Calculated properties

| compound | symmetry | system | method | remark | result |
|---|---|---|---|---|---|
| reaction Al(CH3)3* → Al(CH3)2* + CH3* on Al/Ni-terminated NiAl(110) precovered with 3.0 (EtCp) per nm² | - | 1.64 nm² cell | harmonic transition-state theory on r2SCAN+rVV10//rev-vdW-DF2 | the same calculation in rev-vdW-DF2 missed its lab check on clean surfaces' barriers; it may split as it lands; the saddle has no imaginary mode on a rigid slab; the layer rearranges into a higher form than its reference, and a lower one may exist | log10 of the forward rate constant in s⁻¹ at 200 °C -1.1; log10 of the forward rate constant in s⁻¹ at 300 °C 1.1; log10 of the forward rate constant in s⁻¹ at 400 °C 2.7 |
| bilayer of GaSe-type Ga2SeTe (Te-Ga-Ga-Se from the bottom) on ZrSe2 in AbC AbbA stacking | - | sites lettered from the bottom, anions in capitals, strained to a common lattice | r2SCAN+rVV10 | not checked against measurements; rough, as the gap is nearly or fully closed | valence band edge E_v at the zone centre relative to the vacuum above the top surface -5.464 eV; share of the VBM partial charge density in layer 1 from the bottom 0.00 %; share of the VBM partial charge density in layer 2 from the bottom 100 %; vacuum-aligned CBM at M (top-side vacuum reference) -5.333 eV; projected weight of the lowest-energy conduction band state on layer 1 from the bottom 99 %; projected weight of the lowest-energy conduction band state on layer 2 from the bottom 1 % |
| gas-phase dissociative ionization e⁻ + BMe3(SMe2) → BMe3 + Me2S⁺ + 2 e⁻ | - | - | ωB97M-V//ωB97X-D3(BJ) | not checked against measurements | thermochemical reaction threshold ΔE(0 K) 8.84 eV |
| gas-phase reaction GeCl3F + HF → GeCl2F2 + HCl | - | - | r2SCAN-D4//ωB97X-D3(BJ) | - | ΔH_rxn at 298 K 0.4 kJ mol⁻¹ |
| ZB GaAs | - | complex of the gallium vacancy and a hydrogen interstitial, net spin 1 μB at charge -1 and 0 μB at charge -2 | HISS | the carrier changes its orbital on the way; from an extrapolated curve; such barriers missed their lab check, and real ones can be far lower | classical e⁻ capture barrier (CCD curve crossing, q_initial = -1) 0.31 eV |
| monoclinic HfO2 | P21/c | Nb on Hf's site next to Si on Hf's site, net spin 1 μB at charge 0 and 2 μB at charge -1, in a metastable form at charge -1 | DD-r2SCAN | the host also self-traps holes; such values missed their lab check | PL FWHM (0 K, hole capture, initial charge -1) 0.56 eV |
| (010)-oriented monoclinic HfO2 between two (001)-oriented TiN electrodes with O added at an areal density of 7.5 nm⁻² | - | added O atom (bonded to 5 Ti at 2.09 to 2.23 Å; 2.4 Å into the electrode from the electrode's outer plane) at interstitial O (2.4 Å into the electrode from the electrode's outer plane) in a stack | PBEsol ΔSCF on r2SCAN geometries | atoms' shifts narrowly missed their lab check; one small model of the interface; includes a wider rearrangement of the stack; the shift's zero is unsure by a few tenths of an eV; includes this model's interface dipole | O 1s XPS chemical shift relative to the average binding energy 3–5.5 Å from the metal electrode in defect-free monoclinic HfO2(010) 0.23 eV; O 1s core-level shift in the initial-state approximation, referenced to the average over sites 3–5.5 Å from the metal in defect-free m-HfO2(010) 1.24 eV; final-state contribution to the O 1s core-level shift relative to the average line 3 to 5.5 Å from the metal in defect-free monoclinic HfO2(010) -1.01 eV |
| bare GaN(10-10) | - | surface Ga atom (bonded to H and 3 N; 0.1 Å above the adsorbate-free surface's top heavy atom) beside reacted SiH3(NiPr2) (split into C6H16NSi (on Ga and N) and H (on Ga)), coverage 1.01 per nm² | r2SCAN on r2SCAN+rVV10 geometries | other products may be lower | ground-state Bader charge of Ga 1.46 e; Bader charge of Ga with the core hole (hole charge included) 1.77 e |
| ordered Ga0.25Al0.75P | P-43m, cubic | substitutional indium on the gallium site, an ordered alloy | HSE06 | - | distance between In and its nearest neighbor P in the 0 charge state 2.51 Å; displacement of In from the lattice site in charge state 0 0.00 Å |
| formation of CH3* and OH* from CH3OH* on molybdenum (110) precovered with CO at an areal density of 12.5 × 10¹⁴ cm⁻² | - | 1.12 nm² cell | rev-vdW-DF2 | - | stretched C-O bond length in the TS geometry (bond breaking) 2.23 Å; magnitude of the TS imaginary frequency with the slab atoms held fixed 293 cm^-1; q_Bader(ads) at the TS -0.18 e; ZPE difference between transition state and initial state -0.13 eV |
| wurtzite BeO | P63mc | La on Be's site, charge +1, no free-carrier scattering, 1e20 defects/cm³, averaged over directions | r2SCAN + T-matrix and Boltzmann transport | this method missed its lab check on dopants that give free carriers | κ_lat at 300 K with the defects modeled as pure mass disorder 182 W/(m K) |
| diamond-cubic Ge | Fd-3m, cubic | complex of a monovacancy and a fluorine interstitial, at the measured lattice, charge -1, C1 but nearly Cs symmetry, local vibrational mode: the only one, mainly a stretch of Ge-F | PBEsol | the ground state's spin is unsure; another spin is lower in r2SCAN | harmonic mode frequency ω (64-site supercell, Brillouin zone sampled at one point) 516 cm^-1 |
| beta-SiC | - | substitutional gold on the silicon site, 3C polytype, charge -2, spin 1/2, about Cs symmetry, nucleus: C with 3 Si at 1.80 to 1.83 Å and 1 Au at 2.14 Å, 3.47 Å from the atom with the most spin, mean of 2 alike | DD-PBE0 on HSE06 geometries | - | A_iso(¹³C) 6.43 MHz; ¹³C anisotropic hyperfine parameter b (A∥ = a + 2b) 8.59 MHz; net unpaired spin inside the atomic Voronoi polyhedron 0.091 electrons |
| the gas-phase oxidative addition PtCl2(CO) + HF → PtHCl2F(CO) | - | - | ωB97X-D3(BJ) | - | activation entropy ΔS‡ at 298 K and 1 bar for the singlet pathway from isolated reactants -139.5 J/(mol K); zero-point energy correction to the activation enthalpy from separated reactants (singlet pathway) -2.5 kJ mol⁻¹ |
| GaN in the flat-layer P6_3/mmc-type hexagonal structure (planarity imposed), with Ca on 16.7% and Zr on 16.7% of cation sites | - | clamped to the wurtzite phase's (0001) plane at -2% biaxial strain, one quasi-random Ga32Ca8Zr8N48 cell | PBEsol | not checked against measurements | relative energy with respect to the wurtzite film 383.3 meV per formula unit |
| gas-phase ligand exchange between WH2Br3 and BH3 to form WH3Br2 and BH2Br | - | - | ωB97X-D3(BJ) | - | W–Br interatomic distance for the bond that reacts in the first reactant 2.41 Å; W–Br Mayer bond order in the first reactant (reacting bond) 1.13; Hirshfeld charge of W in the first reactant 0.35 e; second reactant's reacting B–H bond length 1.20 Å; Mayer bond order (MBO) of the reactive B–H bond in the second reactant 0.98; Hirshfeld (stockholder) charge of boron in the second reactant 0.18 e |
| CH3OH(ad) → CH3O(ad) + H(ad) on EtCp/Rh(111) (EtCp precoverage 1.9 × 10¹⁴ cm⁻²) | - | 1.57 nm² cell | r2SCAN+rVV10//rev-vdW-DF2 | the same calculation in rev-vdW-DF2 missed its lab check on clean surfaces' barriers; the slab's lower magnetic state isn't used | activation barrier relative to the adsorbed reactant 0.71 eV; reverse activation barrier from the separately adsorbed products 0.96 eV |
| fluorinated bixbyite In2O3(111), with 10.1 F per nm² | - | etch step *InF4 + HCl(g) → *InF4-Cl + H (on 1 F) (HCl splitting its H-Cl bond), 1.78 nm² cell | r2SCAN+rVV10 | the surface has many forms, and lower ones may exist; charges from the smooth valence density | q_Bader(reacting O) at the TS -1.25 e; q_Bader(reacting In) at the TS 2.03 e; q_Bader(reacting Cl) at the TS -0.38 e; q_Bader(reacting H) at the TS 0.47 e |
| the aqueous cleavage of the Si-Si bond of SiH(OH)2-SiH3 (a cluster model of silicon) by water (helped by H3PO4) | - | 3 further explicit waters, etchant at 1 mol/L, direct path with no adduct | B3LYP-D4/C-PCM | this method missed its lab check | G(top) − G(bottom) at 25 °C for the two points that set the ωB97M-V barrier 107.2 kJ mol⁻¹ |
| amorphous Ga-Zn oxide (Ga:Zn = 5:1) | - | O atom (neighbours Ga at 1.85 Å (which has 4 O), Ga at 1.87 Å (4 O), Ga at 2.03 Å (4 O); 2.97 Å from the defect) at an O vacancy (charge +2; the missing O was bonded to 3 Ga and 1 Zn; nearest metals Ga at 1.9 Å, Zn at 2.4 Å, Ga at 2.4 Å, Ga at 2.5 Å and Ga at 3.2 Å), 1 eV broadening, energy scale calibrated to ZnO's measured peak | LAK with a full core hole on r2SCAN geometries | such values missed their lab check; a learned potential made the glass | O K-edge onset energy (σ = 0.25 Mb) 531.97 eV; intensity-weighted mean energy of the O K-edge absorption (528–548 eV) 538.96 eV; O K-edge XAS peak position (1st of 5 peaks) 532.9 eV; hν at the 2nd of 5 O K-edge absorption maxima 537.0 eV; photon energy at the 3rd of 5 O K-edge absorption maxima 540.9 eV; O K-edge NEXAFS peak position (4th of 5) 542.9 eV |
| gas-phase ligand exchange Al(CH3CH(CH3)O)(CH3)2 + GeH4 → AlH(CH3CH(CH3)O)(CH3) + GeH3CH3 | - | - | r2SCAN-D4//ωB97X-D3(BJ) | not checked against measurements | ΔH_rxn at 298 K 19.8 kJ mol⁻¹ |
| adsorbate layer of NO on Ni2Al3(10-11) with Al termination | - | 1.21 nm² cell | r2SCAN+rVV10//rev-vdW-DF2 | not checked against measurements; the surface itself rearranges | mean adsorption energy per adsorbate at 9.9 per nm² (negative values mean binding) -3.59 eV; mean adsorption energy per adsorbate at 10.8 per nm² (negative values mean binding) -3.37 eV |
| hydroxylated alpha-Al2O3 (0001) carrying 15.3 × 10¹⁴ bridging OH/cm² | - | gain peak (mostly the O-H stretch of OH bonded to two Al) in the infrared difference spectrum (after less before, reacting groups only, field normal to the surface, 20 cm-1 line width) of the step O-H* + RuCp2 → O-Ru(C5H5)* + CpH, 1.4 nm² cell | r2SCAN+rVV10 | such values missed their lab check in r2SCAN+rVV10; the product may have lower forms | harmonic vibrational frequency 3817 cm^-1 |
| isolated Mn(ads) at step B (triangular microfacet) of Ru(0001) | - | - | PBEsol | the same calculation in r2SCAN+rVV10 missed its lab check on barriers; the search for paths was incomplete; a saddle lies slightly off the traced path | terrace hopping barrier, upper terrace 0.205 eV; edge-diffusion activation barrier at the lower step edge (hop mechanism) 0.331 eV; E_a for step descent by hopping (initial state at the upper step edge) 0.665 eV; ES barrier for descent by hopping, E_saddle(step) − E_saddle(terrace) 0.597 eV; step-down diffusion barrier via atomic exchange, relative to the upper-edge site 0.903 eV; ESB for descent by exchange (descent transition state relative to terrace transition state) 0.834 eV |
| clean Al(111) | - | ordered monolayer of the carboxylic acid C19H38O2 (R-COOH → RCOO* + ½ H2, R = octadecyl), 3.63 molecules per nm², 1 per cell | optB88-vdW on rev-vdW-DF2 geometries | not checked against measurements; noisy by about 0.05 eV | substrate work function before coating 4.22 eV |
| amorphous InGaZnO4 | - | one N2 molecule, at one cell's bottleneck, centred 0.66 Å from the nearest atom of the undisturbed glass, closest contact N to Zn 2.24 Å | rev-vdW-DF2 on r2SCAN+rVV10 geometries | not checked against measurements; a learned potential made the glass; bonds of the glass change; one of the path's saddles is unconfirmed, so the barrier may be too low; a lower path may be missing | permeation activation energy E_P (maximum along the most favorable pathway through the glass, measured from the free gas) 3.61 eV; overall diffusion barrier along the optimal minimum-energy path (MEP) through the glass, referenced to the lowest-energy site 2.28 eV |
| β-Si3N4 | - | complex of substitutional germanium on the silicon site and substitutional hafnium on the silicon site, charge -1, spin 1/2, about C1 symmetry, nucleus: Si with 4 N at 1.68 to 1.78 Å, 2.89 Å from the atom with the most spin, the higher in isotropic coupling's size of 2 such | r2SCAN on HSE06 geometries | this charge is never the stable one | net unpaired spin inside the atomic Voronoi polyhedron 0.111 electrons |
| ordered inverse spinel Zn2SnO4 | P4122, tetragonal | substitutional barium on the zinc site, on the 4c site with 4 O neighbours at a mean 1.99 Å | r2SCAN | - | distance between Ba and its nearest neighbor O in the +1 charge state 2.34 Å; displacement of Ba from the lattice site in charge state +1 0.09 Å; distance between Ba and its nearest neighbor O in the 0 charge state 2.34 Å; displacement of Ba from the lattice site in charge state 0 0.07 Å |
| Si–O bond cleavage in Si(OH)2F-OSiH3 (a cluster model of SiO2) by H3PO4 in aqueous solution | - | no further explicit waters, etchant at 1 mol/L, associative path | ωB97M-V/SMD//B3LYP-D4 | this method missed its lab check | electronic energy of the reactant complex relative to the isolated reactants -41.8 kJ mol⁻¹; relative electronic energy of TS1 (Si–O bond forming, separated reactants = 0) -24.2 kJ mol⁻¹; electronic energy of adduct IM1 with respect to the separated reactants -28.3 kJ mol⁻¹; electronic energy of the hydrogen-transfer transition state (TS2) referenced to the infinitely separated reactants 6.1 kJ mol⁻¹; electronic energy of the second intermediate (adduct) relative to the isolated reactants -8.6 kJ mol⁻¹; electronic energy of the third saddle point (Si-O breaking) relative to the separated-reactant limit -7.9 kJ mol⁻¹ |
| the reaction Si2H6* + F* → SiH3SiH2* + HF* on Ir(211) precovered with 12.8 F per nm² | - | 1.09 nm² cell | r2SCAN+rVV10//rev-vdW-DF2 | not checked against measurements; the layer rearranges into a higher form than its reference, and a lower one may exist; a pose with a barely broken bond is lower; an adsorbed state may be short-lived; it may split as it lands; an adsorbate has partly split | reaction energy E_rxn, non-interacting separate adsorbates -2.81 eV |
| a-InGaZnO (In:Ga:Zn = 1:4:1) | - | O atom (bonded to 3 Ga; 3.66 Å from the defect) at interstitial H (charge +1; as a hydroxyl; nearest metals Ga at 2.4 Å, Zn at 2.5 Å, Ga at 3.1 Å, Ga at 3.2 Å and Ga at 3.3 Å) | HSE06 on r2SCAN geometries | such values missed their lab check; a learned potential made the glass; includes a lasting rearrangement of the glass | ¹⁷O NMR quadrupolar coupling parameter C_Q 5.78 MHz |
| AuAl2 | Fm-3m | free-standing 0.57 nm diameter [110] nanowire, 6 atoms per repeat, as Al4Au2, 300 K, current along the wire | RPBE on rescaled r2SCAN geometries | not checked against measurements; partly reconstructed from the ideal cut; gapped, so only thermal carriers conduct and the value is very unsure; run without spin, though it may be magnetic | conductance in the ballistic limit 0.665 G₀; ballistic conductance per unit cross-sectional area 0.196 ×10¹⁵ S/m²; per-area ballistic conductance ratio (G/A)/(G/A)_bulk 0.281; bulk-normalized conductivity (CRTA, same τ as bulk) 0.107 |